{"formula": "ZnO (P63mc) with Zr on 2.08% of the Zn sites (8.8×10²⁰ cm⁻³)", "case": "periodic array of neutral dopants, at the undoped r2SCAN lattice, no spin-orbit coupling", "xc": "r2SCAN meta-GGA", "remark": "the same calculation in HSE06 missed its lab check", "optical effective mass along the c axis (undoped host, rigid bands, same electron concentration) [m_0]": 0.509, "optical effective mass perpendicular to the c axis (undoped host, rigid bands, same electron concentration) [m_0]": 0.530}
{"formula": "clean Cu(111)", "case": "reaction iPrOH → OiPr* + H* (by O-H scission; iPrOH = isopropanol), 0.88 nm² supercell, gas pressure 10 Pa", "xc": "transition-state theory on optB88-vdW//r2SCAN+rVV10", "remark": "r2SCAN+rVV10 missed its lab check on sticking probabilities; assumes that the H is carried off", "lg(r_net / s⁻¹) per site, competing pathways excluded, T = 150 °C": -4.3, "lg(r_net / s⁻¹) per site, competing pathways excluded, T = 250 °C": -3.3, "lg(r_net / s⁻¹) per site, competing pathways excluded, T = 350 °C": -2.6, "lg(r_net / s⁻¹) per site, competing pathways excluded, T = 450 °C": -2.1}